| Formula | Symmetry | System | Method | Minimum surface energy among (110) terminations at the O-rich end of the chemical potential range [J m⁻²] |
|---|---|---|---|---|
| Ir<sub>2</sub>AlO<sub>6</sub> | P4<sub>2</sub>/mnm | face: (1 1 0), rich: O | r2SCAN | 1.34 |